r²SCAN gives As on the Se site (AsSe) in a sheet of gallium selenide (1 of 18 replaced) an E_vac − E_VBM of 5.78 eV.
HSE06 gives a (110)-oriented surface of monoclinic strontium pyroniobate in C2/m, #12 (16.9 Å thick layer) an E_vac − E_VBM of 7.21 eV.
HSE06 predicts that a (11-20)-oriented surface of trigonal ordered Rb0.5K2.5P in P3m1, #156 (8.5 Å thick layer) has an E_vac − E_VBM of 2.25 eV.
HSE06 gives a (110)-oriented surface of orthorhombic ordered Sn0.25Si0.25Ge0.5 in Imm2, #44 (3.9 Å slab, dangling bonds saturated with H) an E_vac − E_VBM of 6.13 eV.
HSE12s predicts that a (010)-oriented surface of monoclinic ordered AlAs0.4Sb0.6 in Cm, #8 (6.3 Å thick layer) has an E_vac − E_VBM of 5.52 eV.
optB86b-vdW predicts that the (100) surface of MgHgS2 in Pna21 (14.2 Å film) has an E_vac − E_VBM of 6.13 eV.
WC predicts that a (10-10)-oriented surface of rhombohedral silver aluminium selenide in R-3m, #166 (6.4 Å thick layer) has an E_vac − E_VBM of 4.71 eV.
HSE06 gives P on the S site (P_S) (3-fold site) in a sheet of Pd3V2S8 (dopant: P, 3.12%) (remark: doubtful) an E_vac − E_VBM of 6.44 eV.